Calculations on ullmannite-type IrSbSe in P213 (anion: Se) with r²SCAN+rVV10 yield a reaction energy for hydrolysis to H2Se of 1.51 eV per H₂O.